crystal	theory	conduction band offset E_c(second layer) − E_c(first layer) [eV]	valence band offset E_v(first layer) − E_v(second layer) [eV]	calculated band gap E_g of the first layer [eV]	calculated band gap E_g of the second layer [eV]
GaAsSb (50% Sb)/InGaAs (50% In) heterojunction on a (001) In₀.₉₃₇₅Ga₀.₀₆₂₅P substrate	HSE06+SOC	-0.463	0.384	0.765	0.687